First-principles data

## near-interface Si dangling bond with three Si back-bonds at HfO2/Si(001), 0.6 Å into the Si from interface 1, the upper (001) face of Si against HfO2, total charge 0, reaction: Si• + H2 → Si-H + H
HISS results
remark: one path at one site in one model; the released atom ends up bonded, not free; the same calculation in HSE06 missed its lab check
energy of the initial state with respect to the neutral dangling bond plus free H2: 0.31 eV
transition-state energy relative to the isolated neutral dangling bond and gas-phase H2: 1.41 eV
relative energy of the final state (zero: separated neutral dangling bond and H2 gas molecule): 0.65 eV
ΔE of reaction, isolated reactants to isolated products: 1.16 eV

## N dangling bond bonded to two Si, close to the interface of Si3N4 on polar Al0.25Ga0.75N faces, 2.7 Å into the amorphous Si3N4 from interface 1, the metal face, (0001), of Al0.25Ga0.75N against Si3N4, total charge 0, reaction: N• + H2 → N-H + H
r²SCAN+rVV10 results
remark: one path at one site in one model; the released atom ends up bonded, not free; not checked against measurements
energy of the initial state with respect to the neutral dangling bond plus free H2: 0.60 eV
transition-state energy relative to the isolated neutral dangling bond and gas-phase H2: 0.79 eV
relative energy of the final state (zero: separated neutral dangling bond and H2 gas molecule): -0.87 eV
ΔE of reaction, isolated reactants to isolated products: -0.08 eV

## near-interface N dangling bond back-bonded to three Ga atoms in SiO2/GaN(1-100), 0.7 Å into the GaN from interface 2, total charge 0, reaction: N• + H2 → N-H + H
RPBE results
remark: one path at one site in one model; not checked against measurements
energy of the initial state with respect to the neutral dangling bond plus free H2: 0.09 eV
transition-state energy relative to the isolated neutral dangling bond and gas-phase H2: 0.40 eV
relative energy of the final state (zero: separated neutral dangling bond and H2 gas molecule): -0.13 eV
ΔE of reaction, isolated reactants to isolated products: -0.21 eV

## •C≡Si3 defect near the SiO2/4H-SiC(1-100) interface, 0.2 Å into the 4H-SiC from interface 1, total charge 0, reaction: C• + H2 → C-H + H
RPBE results
remark: one path at one site in one model; the same calculation in HSE06 missed its lab check
energy of the initial state with respect to the neutral dangling bond plus free H2: 0.14 eV
transition-state energy relative to the isolated neutral dangling bond and gas-phase H2: 0.75 eV
relative energy of the final state (zero: separated neutral dangling bond and H2 gas molecule): 0.31 eV
ΔE of reaction, isolated reactants to isolated products: 0.22 eV

## Si DB with two Si and one O nearest neighbours near the interface of Si(001)/SiO2/HfO2:La, 0.5 Å into the Si from interface 1, the upper (001) face of Si against SiO2, total charge 0, reaction: Si• + H2 → Si-H + H
HISS results
remark: one path at one site in one model; the released atom ends up bonded, not free; may include a change elsewhere in the stack; the same calculation in HSE06 missed its lab check
energy of the initial state with respect to the neutral dangling bond plus free H2: 0.00 eV
transition-state energy relative to the isolated neutral dangling bond and gas-phase H2: 0.92 eV
ΔE of reaction, isolated reactants to isolated products: 0.82 eV

## Si dangling bond back-bonded to three O atoms near the interface of SiO2 on Si0.75Ge0.25(110) strained to Si, 4.3 Å into the amorphous SiO2 from interface 2, total charge 0, reaction: Si• + H2 → Si-H + H
r²SCAN+rVV10 results
remark: one path at one site in one model; the reactants have a lower arrangement; the same calculation in HSE06 missed its lab check
energy of the initial state with respect to the neutral dangling bond plus free H2: 0.22 eV

## a Si dangling bond (backed by three O) near the interface of SiO2 on Si(111), 4.8 Å into the amorphous SiO2 from interface 2, total charge 0, reaction: Si• + H2 → Si-H + H
HISS results
remark: one path at one site in one model; the same calculation in HSE06 missed its lab check
energy of the initial state with respect to the neutral dangling bond plus free H2: 0.16 eV
transition-state energy relative to the isolated neutral dangling bond and gas-phase H2: 0.54 eV
relative energy of the final state (zero: separated neutral dangling bond and H2 gas molecule): 0.23 eV
ΔE of reaction, isolated reactants to isolated products: 0.19 eV

## near-interface N dangling bond back-bonded to three Ga atoms in Al2O3/GaN(0001), 1.1 Å into the GaN from interface 2, the N face, (000-1), of GaN against Al2O3, total charge 0, reaction: among the atoms of N• + H2, a step that breaks N-H and forms N-H
HISS results
remark: one path at one site in one model; the dangling bond's spin starts on another atom; not checked against measurements
energy of the initial state with respect to the neutral dangling bond plus free H2: 0.25 eV
relative energy of the final state (zero: separated neutral dangling bond and H2 gas molecule): 0.24 eV
ΔE of reaction, isolated reactants to isolated products: -0.31 eV

## Si dangling bond (backed by one Ge, one O and one Si) near the interface of HfO2/SiO2 on Si0.5Ge0.5(001) strained to Si, 0.7 Å into the Si0.5Ge0.5 from interface 1, the upper (001) face of Si0.5Ge0.5 against SiO2, total charge 0, reaction: Si• + H2 → Si-H + H
r²SCAN results
remark: one path at one site in one model; the released atom ends up bonded, not free; the same calculation in HSE06 missed its lab check
energy of the initial state with respect to the neutral dangling bond plus free H2: 0.08 eV
transition-state energy relative to the isolated neutral dangling bond and gas-phase H2: 0.93 eV
relative energy of the final state (zero: separated neutral dangling bond and H2 gas molecule): 0.27 eV
ΔE of reaction, isolated reactants to isolated products: 1.12 eV

## near-interface Ge dangling bond with two Si and one Ge back-bonds at SiO2 on strain-relaxed Si0.5Ge0.5(001), 0.5 Å into the Si0.5Ge0.5 from interface 2, total charge 0, reaction: Ge• + H2 → Ge-H + H
HISS results
remark: one path at one site in one model; the released atom ends up bonded, not free; the same calculation in HSE06 missed its lab check
energy of the initial state with respect to the neutral dangling bond plus free H2: 0.00 eV
transition-state energy relative to the isolated neutral dangling bond and gas-phase H2: 1.39 eV
ΔE of reaction, isolated reactants to isolated products: 1.28 eV

## near-interface Ge dangling bond with three Ge back-bonds at Al2O3/Ge(001), 0.6 Å into the Ge from interface 2, the lower (001) face of Ge against Al2O3, total charge 0, reaction: Ge• + H2 → Ge-H + H
HSE results
remark: one path at one site in one model; the released atom ends up bonded, not free; an end point may not be fully relaxed; not checked against measurements
energy of the initial state with respect to the neutral dangling bond plus free H2: 0.23 eV
transition-state energy relative to the isolated neutral dangling bond and gas-phase H2: 1.65 eV
ΔE of reaction, isolated reactants to isolated products: 1.55 eV

## trivalent silicon defect (neighbors: 2 Ge + 1 O) near the interface of Si-lattice-matched strained Si0.75Ge0.25(001) with a HfO2-on-SiO2 dielectric, 0.4 Å into the Si0.75Ge0.25 from interface 4, the lower (001) face of Si0.75Ge0.25 against SiO2, total charge 0, reaction: Si• + H2 → Si-H + H
r²SCAN results
remark: one path at one site in one model; the released atom ends up bonded, not free; the same calculation in HSE06 missed its lab check
energy of the initial state with respect to the neutral dangling bond plus free H2: -0.18 eV
transition-state energy relative to the isolated neutral dangling bond and gas-phase H2: 0.81 eV
ΔE of reaction, isolated reactants to isolated products: 1.01 eV